Calculated properties

SiC (P3m1), Te substituting for Si (site 4 of 5), 1 in 20 / HSE06 / substitution energy: 7.80 eV
rhombohedral Zr2V3Cr (R-3m), point defect Ti_V, 1/12 substitution / PET-OMAD-S (machine-learned potential) / substitution energy: 0.22 eV
anatase TiO2 (I41/amd), point defect Bi_Ti, 1/10 substitution / r²SCAN+D3(BJ)-ATM / substitution energy: 8.29 eV
monoclinic Lu2Si2O7 (C2/m), point defect Se_Si, 1/6 substitution / MACE-MPA-0 (machine-learned potential) / substitution energy: 7.64 eV
RbBeCl3 (C2/m), Ba substituting for Rb, 1 in 6 / MS-PBEl (remark: doubtful: it includes the strain energy of another functional's geometry) / substitution energy: 1.59 eV
awaruite (Ni3Fe), point defect Au_Ni, 1/24 substitution / r2SCAN / substitution energy: 0.87 eV
Hg2Zn3S4Se (Cm), P substituting for S (site 3 of 4), 1 in 20 / r2SCAN / substitution energy: 1.97 eV
chalcopyrite AgAlSe2 (I-42d), point defect C_Se, 1/16 substitution / PBEsol / substitution energy: 4.26 eV
tetragonal Be4SeTe3 (P-4m2), point defect P_Se, 1/8 substitution / SevenNet-0 (machine-learned potential) / substitution energy: 1.11 eV
hexagonal Pt2B (P63/mmc), point defect Pd_Pt, 1/16 substitution / vdW-DF-cx (remark: doubtful: it includes the strain energy of another functional's geometry) / substitution energy: -0.10 eV
orthorhombic Cd2ZnO3 (Imm2), point defect Ga_Cd, 1/10 substitution / SevenNet-l3i5 (machine-learned potential) / substitution energy: -2.12 eV
tetragonal Ti4WRu3 (P4/mmm), point defect Zr_Ti (8-fold site), 1/16 substitution / PBEsol / substitution energy: 0.53 eV
triclinic Pb7S2Te5 (P-1), point defect Ga_Pb (next to 3 S and 3 Te), 1/14 substitution / PET-MAD-S 1.6 (machine-learned potential) / substitution energy: 0.86 eV
monoclinic YSc5AlN7 (Cm), point defect O_N (site 2 of 7), 1/14 substitution / r²SCAN+D3(BJ) / substitution energy: -2.99 eV
tetragonal MnFe9CoPt (P4mm), point defect Cu_Fe (site 2 of 6), 1/18 substitution / r2SCAN / substitution energy: 0.59 eV
monoclinic SrPt4As6 (C2/c), point defect Sn_As (site 2 of 3), 1/24 substitution / r²SCAN+D3(BJ) / substitution energy: 1.23 eV
hexagonal CaRh6As4 (P-6m2), point defect P_As (9-fold site), 1/12 substitution / r2SCAN / substitution energy: -0.71 eV
trigonal Fe6Co5Pd (P-3m1), point defect Au_Co (site 3 of 3), 1/15 substitution / PBEsol / substitution energy: 1.17 eV
triclinic Ga2PAs (P1), point defect Al_Ga (site 3 of 4), biaxially strained by +2% in the (010) plane ({110} in cubic notation), substituted fraction 1/16 / PBEsol+D3 (remark: doubtful: it includes the strain energy of another functional's geometry) / substitution energy: -0.28 eV
CaNi4O8 (R-3m), Co substituting for Ni (site 1 of 2), 1 in 8 / r2SCAN (remark: doubtful: it includes the strain energy of another functional's geometry) / substitution energy: -0.71 eV
tetragonal Fe4Co5 (I4/mmm), point defect Mn_Fe, 1/12 substitution / r2SCAN / substitution energy: 0.03 eV
PdSe2 (Pa-3), Li substituting for Pd, 1 in 8 / r²SCAN+rVV10 / substitution energy: -1.42 eV
tetragonal Pt2CuAl (P4/mmm), point defect Cd_Cu, 1/8 substitution / PBEsol / substitution energy: 0.52 eV
MgLaZn (P31m), Ni substituting for Zn (next to 6 La and 3 Mg), 1 in 9 / MS0 (remark: doubtful: it includes the strain energy of another functional's geometry) / substitution energy: 0.31 eV